We ran DFT (PBEsol) on Rb2BrF (space group P4/mmm, No. 123) (remark: doubtful: the cell and its end members may not have kept one structure) and found that its energy of mixing from RbF and RbBr in the Fm-3m structure is 152.0 meV/atom.